Simulation summary

Cu1 Mo4 (I4/m) | PBEsol | volume 14.7 Å³ per atom
Au3 Pt2 (R-3m), biaxially strained by +1% in the (0001) plane | r²SCAN | density of states within about 0.2 eV of the Fermi level 0.443 states/eV per atom | energy relative to the unstrained cell 2.744 meV/atom | mean in-plane stress, positive in tension 2.369 GPa
Ni2AuIn2 (P3m1) | PET-OMat-S (machine-learned potential) | bulk modulus 105 GPa
Li1 Na1 Rb2 Te2 (P-4m2) | WC | volume 34.4 Å³ per atom
Au1 La1 Se2 (Pnnm) | r²SCAN | volume 28.7 Å³ per atom
Li2 Mg1 Sn1 Te4 (I-4) | rev-vdW-DF2 (remark: doubtful) | mean electron effective mass 0.42 electron masses
Ge2STeSe2 (Cm), on the lattice of Si2STeSe2 | HSE06+D3(BJ) | lowest optical phonon at the zone centre (negative if imaginary) 65.55 cm⁻¹
In5N4P (R3m), -2.25% uniaxial strain along [0001] | PET-OMat-S (machine-learned potential) (remark: without LO-TO splitting) | highest zone-center phonon frequency 544 cm⁻¹
Ag2 Ni3 Y1 (P6/mmm) | SevenNet-l3i5 (machine-learned potential) | elastic constant C44 36.15 GPa | Poisson's ratio (Hill average) 0.331 | longitudinal speed of sound in a polycrystal 4.825 km/s | transverse speed of sound in a polycrystal 2.427 km/s | elastic Debye temperature 318.8 K
In1 N1 (F-43m), biaxially strained by +1.2% in the (001) plane | HSE06 | theoretical band gap 0.39 eV [experiment: unstrained In1 N1 (zincblende, F-43m): band gap 0.61 eV (direct)]
Ge1 H2 Rb1 (C2) | PBEsol (remark: without LO-TO splitting) | highest zone-center phonon frequency 1729 cm⁻¹
Mg2 S1 Te1 (P3m1) | SCAN+rVV10 | energy relative to the R3m structure -5.69 meV/atom
InGa3AlSb5 (Imm2) | PET-OMat-S (machine-learned potential) | bulk modulus 42 GPa
Br2 Cl1 Cs3 I3 K3 (Cm) | r²SCAN | mean electronic relative permittivity 2.580 | long-wavelength refractive index (mean over directions) 1.606
Br1 Cd1 Cl5 Rb1 Y1 (P1) | LAK (remark: doubtful) | hole mass (harmonic mean over directions) 7.480 m_e
Mg1 S3 Sr2 (P-3m1) | HSE06 | theoretical band gap 3.45 eV
Ga1 Ta2 (P6$_3$/mmc) | LDA | formation energy -0.14 eV per atom
Ca5B3O9F (Cm), at 8 GPa | r²SCAN | lowest optical phonon at the zone centre (negative if imaginary) -31.56 cm⁻¹ | mean electronic relative permittivity 2.853 | long-wavelength refractive index (mean over directions) 1.689
MoTlOCl4 (C2), +1.5% biaxial strain in the (100) plane, other dimensions held | r2SCAN+rVV10 | mean distance to the nearest neighbour 2.291 Å | shortest distance from O to its first shell of neighbours 1.684 Å | longest distance from O to its first shell of neighbours 1.684 Å
I6 Ir1 Li1 Rb2 (P-3m1), at 4 GPa | HSE06 | lattice constant a 7.568 Å | lattice constant c 6.412 Å | density 5.909 g/cm³ | mean distance to the nearest neighbour 2.884 Å | shortest distance from Rb to its first shell of neighbours 3.739 Å | longest distance from Rb to its first shell of neighbours 3.784 Å
In2 S1 Sn1 (R-3m) | HSE03 | theoretical band gap 0.00 eV
In2 La1 Zn1 (P4/mmm) | r²SCAN | resistivity times mean free path, ρλ (in the basal plane) 17.09 10⁻¹⁶ Ω m² | resistivity times mean free path, ρλ (along c) 18.57 10⁻¹⁶ Ω m²
Al4 Cu1 Ti1 (P3m1) | LDA | density of states within about 0.2 eV of the Fermi level 0.682 states/eV per atom
K2HfNbO6 (Fm-3m) | PBEsol | bulk modulus 170 GPa